Simulation summary

With GGA-PBEsol, we obtain for MgCeCo₂P₂ (P-3m1) a wavenumber of the lowest-lying optical phonon at the Brillouin zone centre (negative if imaginary) of 117.4 1/cm. Calculations on TiTa₂Mo (P4/mmm) with r²SCAN yield a basal-plane resistivity scaling figure of merit (ρ_0λ) of 5.225 10⁻¹⁶ Ω m² and a ρλ along the c-axis of 9.612 10⁻¹⁶ Ω m². With GGA-PBEsol, we obtain for MgGa₂GeN₄ (Pmm2) a K_0 of 165 GPa. Calculations on RbBrCl₂ (P6₃/mmc) with mTASK (remark: doubtful) yield a harmonic average of the effective mass of holes over crystal directions of 2.901 m_e. With GLLB-SC, we obtain for Sr2HfSe4 (I4/mmm) an average electron effective mass of 0.25 m_e. With r²SCAN, we obtain for FePt₂Ni (P4/mmm) ((001) biaxial strain, ε = -0.5%) a magnetic moment of 1.28 μB per atom. With GGA-PBEsol, we obtain for Zn₃SSeTe (Cm) a polycrystalline shear modulus in the Voigt-Reuss-Hill approximation of 28.69 GPa, an isotropic Young's modulus in the Voigt–Reuss–Hill (VRH) scheme of 74.71 GPa, a Voigt-Reuss-Hill Poisson ratio ν_VRH of 0.302, a longitudinal wave velocity of the polycrystalline aggregate of 4.391 km/s and an isotropic aggregate V_S of 2.339 km/s. Calculations on Cd2SnGeAs4 (I-4) with r²SCAN yield an E_form of -0.18 eV/atom. Calculations on OsOI₂ (Immm) with vdW-DF3-opt2 yield a DOS within ~0.2 eV of E_F of 0.382 states/eV per atom and a Fermi-surface average of v_F of 5.801 10⁵ m/s. With HSE06, we obtain for VNi (P2₁/m) (ε_[010] = -1.6%, uniaxial) a calculated electronic band gap of 0.00 eV. Calculations on BaSrPb4Te6 (C2/m) with r²SCAN yield a min. Pb–1NN distance of 3.210 Å and a maximum first-shell Pb–neighbour separation r_max of 3.368 Å. With HISS, we obtain for ZrPt₂S₂Te₄ (P3m1) a DOS within ~0.2 eV of E_F of 0.174 states/eV per atom. With mBEEF, we obtain for Sc₃SeP₂ (Immm) a DOS within ~0.2 eV of E_F of 0.294 states/eV per atom. Calculations on Mn₂P (I4/mcm) (shear strain of +1.2% between the [001] and [110] directions) with PET-OMAD-S (machine-learned potential) yield a strain energy per atom of 0.504 meV per atom and a shear stress component of 1.410 GPa. Calculations on orthorhombic Ag₂Se with PET-OMAD-S+D3(BJ) (machine-learned potential) (remark: doubtful: it relaxed to a cell whose proportions differ from the given one's by over 8%) yield an E_form of -0.03 eV/atom. Experimentally, it has a formation enthalpy of -42.73 kJ/mol (α (naumannite), solid-state EMF cell). With TASK, we obtain for Cs₂PoI₆ (I4/m) ((001) biaxial strain, ε = +4.5%) a calculated electronic band gap of 2.37 eV. With LDA, we obtain for CsZnTlF₄ (I4mm) a volume per atom of 16.6 Å3/atom. Calculations on CsPbIrH₆ (P3m1) with optB88-vdW yield a volume per atom of 15.6 Å3/atom. Calculations on Sc₂SbTe (R-3m) with LDA yield a wavenumber of the lowest-lying optical phonon at the Brillouin zone centre (negative if imaginary) of 124.8 1/cm. Calculations on MgGeN2 (R3m) (-0.5% uniaxial strain along [0001]) with PET-MAD-S 1.6 (machine-learned potential) yield a volume per atom of 11.9 Å3/atom. With SOGGA11, we obtain for PtCuAl₂ (P-6m2) a ρλ along the c-axis of 10.10 10⁻¹⁶ Ω m². Calculations on Ca₂HfNbN₄ (P2/m) with r²SCAN yield an E_form of -1.59 eV/atom. Calculations on KInS (P2₁/m) with GGA-PBEsol yield a K_0 of 17 GPa. Calculations on Fe₂Pd₂Al (R-3m) with PET-OMat-S (machine-learned potential) yield a K_0 of 144 GPa.